Q: What does r²SCAN+rVV10 give for BiScSe$_{3}$ (R3m)?
A: The elastic shear modulus is 21.7 GPa, the modulus of elasticity in tension is 54.2 GPa, the Poisson's ratio is 0.25, the crystallographic density D$_{x}$ is 6.17 g/cm^3, the hydrostatic bulk modulus is 34.0 GPa and the Ranganathan–Ostoja-Starzewski anisotropy index is 1.2.